DFT results

Ru2WZn [No. 123], (110)-oriented surface, 8.6 Å thick film by optB88-vdW => work function 5.12 eV
AlMnSi [No. 129], (001)-oriented surface, 11.4 Å thick film by HSE => theoretical energy band gap 0.00 eV
Pb2SSe [I41/amd], (110) surface, 10.6 Å film by optB88-vdW (remark: doubtful: it includes the strain energy of another functional's geometry) => E_surf 0.64 J/m²
AgLa2Ni3Si4 [No. 115], Ag_i^× center, 30-site supercell by PBEsol+DMFT => largest long-lived d-shell local moment in the paramagnetic state 0.066 μB, maximum short-time (τ = 0) d-shell moment 1.006 μB
AgCdInS3 [No. 8], (010)-oriented surface, 8.1 Å thick film by HSE => mean nearest-neighbour distance 2.451 Å, slab thickness between the outermost nuclei 6.868 Å, shortest interatomic distance d_min 2.382 Å
Hg7Te8Zn [No. 38], Al_Hg center (site 2 of 4), substitution level 1/14 by GGA-PBEsol => theoretical energy separation between the highest filled and lowest empty states 0.000 eV
Fe3Co5Pd2 [P3m1] by SOGGA => electronic DOS in a window of about ±0.4 eV centered on the Fermi energy 1.218 states/eV per atom, spin polarization near E_F -57.84 %, largest atomic spin magnetic moment 2.720 μB
FeMnNi3Pd3 [No. 99], Cu_Mn center, substitution level 1/4 by PET-OMat-S (machine-learned potential) => substitutional energy 0.58 eV
NaAlPH [P63mc] by LDA => theoretical widest DOS gap near the Fermi level E_F 2.026 eV, theoretical energy separation between the highest filled and lowest empty states 2.026 eV
AlB2 [P6/mmm], Mn substituting for Al, 1 in 24 by r2SCAN+rVV10 (remark: doubtful) => substitutional energy -0.94 eV
Ga4Nb3O16Ta [No. 5] by HSE => mean atomic volume 10.6 Å³/atom
Ge2NbSc2Ta, (001)-oriented film, ≈15-Å-thick layer by HISS => work function 2.46 eV